First-principles data

diamond (carbon), tin substitutional adjacent to an interstitial hydrogen atom (Sn_C–H_i), charge +1 | r²SCAN (remark: such values missed their lab check) | initial-state C 1s core-level binding energy shift relative to the pristine crystal, averaged over 3 atoms at 3.0 Å from the defect center (higher value of 2 inequivalent site types at that distance): 1.02 eV
clean m-HfO2(001), F atom (in F5W; bonded to W, and to Hf of the surface; F-W 1.93 Å, F-surface Hf 2.39 Å) of reacted WF6 (split into F5OW (with O from the slab, on Hf) and F (on Hf)), coverage 0.95 per nm² | r2SCAN ΔSCF on r2SCAN+rVV10 geometries (remark: its lab check passed, but had no case like this; the surface is metastable, as it has a lower form; other products may be lower) | F 1s binding energy (referenced to the vacuum level of the adsorbate-free surface, calibrated to one measured line): 692.42 eV